Calculated properties

Compound & Space group & Case & Functional & Remark & Result \\
\hline
Mo2 Se8 V1 W1 & Cm, #8 & - & r²SCAN+D3(BJ) & doubtful: it includes the strain energy of another functional's geometry & energy of formation -0.7 eV/atom \\
InAl5 & P4/mmm & (110) surface, 8.3 Å film & r²SCAN+rVV10 & doubtful & density of states within about 0.2 eV of the Fermi level 0.393 states/eV per atom \\
Ge2 I6 Mg1 & C2/m, #12 & freestanding sheet, 2 layers thick & vdW-DF2 & - & ionization energy 5.9 eV \\
Sn2Te3S & Fmm2 & - & r²SCAN+D3(BJ) & - & volume 34 Å³/atom \\
fluorite-type CoSi2 & Fm-3m & Cr substituting for Si, 1 in 16 & PBEsol & - & density of states within about 0.4 eV of the Fermi level 0.380 states/eV per atom \\
BeZn7Te8 & Amm2 & Hg substituting for Zn (site 1 of 4), 1 in 14 & r2SCAN & - & lattice constant a 8.609 Å; lattice constant b 8.608 Å; lattice constant c 12.16 Å; mean distance from the doped site to its 4 nearest neighbours 2.792 Å; change in volume per atom 1.406 % \\
Co2 Ni1 Si3(11-20) surface & P-3m1, #164 & 7.8 Å thick & MACE-MPA-0 (machine-learned potential) & - & surface energy 1.0 J/m2 \\
dicobalt triselenide & - & (0001)-oriented film, approximately 10 Å thick, with Fe on the outermost Co sites & PBEsol & doubtful: the cells may differ in a second way, such as a distortion that only some of them made, so their differences needn't come from the stated change & density of states within about 0.2 eV of the Fermi level 0.683 states/eV per atom \\
Ba1 Ca1 Sn1(0 0 1) surface & Pnma, #62 & 9.6 Å thick & HSE06 & - & ionization energy 2.5 eV \\
Zr2TaC2N & P3m1 & Si substituting for C (next to 3 Ta and 3 Zr), 1 in 8 & PBEsol & - & substitution energy 3.2 eV \\
WMo & Fd-3m & (111) surface, 14.5 Å film & r2SCAN & - & work function 4.2 eV \\
Cs2 F5 O1 Sb1(1 0 0) surface & I4mm, #107 & 6.3 Å thick & HSE06 & - & mean distance to the nearest neighbour 2.166 Å; distance between the film's outermost nuclei 5.414 Å; shortest distance between two atoms 1.830 Å \\
Fe1 Mn1 Ni4 Pd2 & Pm, #6 & - & AM05 & doubtful: it includes the strain energy of another functional's geometry & energy of formation -0.1 eV/atom \\
Ga1 Sn2 Zr5 & I4/mcm, #140 & - & BEEF-vdW & doubtful: it includes the strain energy of another functional's geometry & energy of formation -0.5 eV/atom \\
nickel monoaluminide & I4_1/amd, #141 & - & HSE06 & - & density of states within about 0.4 eV of the Fermi level 0.173 states/eV per atom \\
chalcopyrite silver aluminum disulfide & - & ruthenium substituting for aluminum, 1/10 substitution & BLYP & - & net spin moment of the cell 0.999 μB; largest spin moment on one atom 0.582 μB \\